Crystal & System & Method & Remark & Result \\
\hline
β-Ga2O3(010) slab with a fluorinated surface holding 11.6 F per nm² & reaction Ga* + 3 F* + H2(g) → Ga vacancy + GaHF2(g) + HF(g) at a top Ga atom (originally bonded to 3 F and 2 O), 1.37 nm² slab cell & rev-vdW-DF2//r²SCAN+rVV10 & r2SCAN+rVV10 missed its lab check on which materials etch; the surface is metastable, as it has a lower form & total reaction energy per atom removed 4.24 eV \\
hydroxylated monoclinic HfO2(-111), with 2.3 terminal OH and 2.3 bridging OH per nm² & reaction O-H* + SiMe3(NMe2) → O-SiMe3* + HNMe2 (SiMe3(NMe2) = (dimethylamino)trimethylsilane), 1.31 nm² cell & optB88-vdW//r²SCAN+rVV10 & r2SCAN+rVV10 missed its lab check on barriers; the adsorbed and transition states count from slightly different forms of the surface; the reference surface relaxed to a lower form & barrier height measured from the adsorbed state 0.79 eV \\
gas-phase reaction Ru(CO)4(PMe3) → Ru(CO)4 + PMe3 & - & PBE0-D3(BJ) & - & Ru-P bond distance to the departing ligand in the reactant complex 2.353 Å; total Wiberg-Mayer bond order to the leaving ligand 0.51; relaxed force constant of the breaking bond 176 N/m; QTAIM charge of the leaving ligand in the reactant 0.34 e; electronic dissociation energy to unrelaxed fragments 293 kJ/mol \\
OH-terminated α-cristobalite SiO2(101) with 4.9 single Si-OH groups per nm² & band of the bend of CH bonded to two C and Hf (mixed with the C-C stretch of CH bonded to two C and Hf; the highest in wavenumber of 5 such; 2 modes per cell) at the reacting site before the step O-Hf(C5H5)(NMe2)2* → O-HfH(C5H5)(NMe2)* + MeN=CH2 (earlier: HfCp(NMe2)3 binds at O-H and loses NMe2 as HNMe2), 1.6 nm² per periodic cell & r²SCAN+rVV10 & such values missed their lab check in r2SCAN+rVV10 & harmonic vibrational frequency of the band's lowest mode 1462 cm-1; highest harmonic frequency in the band 1469 cm-1 \\
reaction NH* + O* → OH* + N* on Si-terminated MnP-type RhSi(011) (axes b < a < c) & - & optB88-vdW//rev-vdW-DF2 & the same calculation in rev-vdW-DF2 missed its lab check; a lower minimum lies just before the saddle & reaction barrier referenced to the separately adsorbed reactants 0.06 eV \\
reaction Ta(CH3O)* → Ta* + CH3O* on Si-terminated TaSi2(10-12) & - & harmonic transition-state theory on RPBE//rev-vdW-DF2 & the saddle has no imaginary mode on a rigid slab; the barrier may be too low, as DFT didn't follow the whole path & log10(kf/s⁻¹) at 200 °C -10.8; log10(kf/s⁻¹) at 300 °C -6.9; log10(kf/s⁻¹) at 400 °C -4.1; log10 of the reverse rate constant in s⁻¹ at 300 °C, per site at unit coverages 6.7 \\
bare Ir(111) & S atom (bonded to H and C, and to Ir of the surface) of intact adsorbed BuSH, coverage 0.98 per nm² & r²SCAN ΔSCF on r²SCAN+rVV10 geometries & its lab check passed, but had no case like this & sulfur 2p3/2 electron binding energy below the Fermi level after calibration against a single experimental peak 163.59 eV \\
amorphous In2O3 & O atom (bonded to 3 In at 2.05 to 2.11 Å), defect-free, quenched sample 2 & LAK on r²SCAN geometries & such values missed their lab check; a learned potential made the glass & ¹⁷O quadrupolar coupling constant C_Q 4.53 MHz \\
dissociative electron capture by gaseous AsOF2 to give AsOF⁻ and atomic fluorine & - & PBE0-D3(BJ)//ωB97X-D3(BJ) & not checked against measurements & thermochemical onset at 0 K 1.14 eV \\
amorphous indium gallium zinc oxide with an atomic ratio of In:Ga:Zn = 4:2:3 & In atom (bonded to 5 O; to 6 O without the defect; 2.52 Å from the defect) at an O vacancy (charge +2; the missing O was bonded to 1 In, 1 Ga and 1 Zn; nearest metals Zn at 2.0 Å, Ga at 2.5 Å, In at 2.5 Å, Zn at 3.2 Å and Ga at 3.6 Å) & HSE06 on r²SCAN geometries & such values missed their lab check, which had only other elements; a learned potential made the glass & QCC C_Q for In-115 209 MHz \\
monoclinic Hf0.5Zr0.5O2 of space group P21/c doped with Y (3.12% of cation sites) and Sc (3.12% of cation sites), compensated by vacancies on 1.56% of O sites & unstressed, disorder represented by a single Hf15Zr15YScO63 quasirandom cell & HSE06 on r²SCAN+rVV10 geometries & not checked against measurements & energy referenced to the polar Pca21 structure -59.9 meV per formula unit \\
BH2F(ads) on Rh(211) & - & rev-vdW-DF2 & this method missed its lab check on binding energies; some starts fell apart, so it may be short-lived & free energy of adsorption with harmonic vibrational contributions at 200 °C and 10 Pa -0.95 eV; free energy of adsorption with harmonic vibrational contributions at 300 °C and 10 Pa -0.71 eV; free energy of adsorption with harmonic vibrational contributions at 400 °C and 10 Pa -0.47 eV \\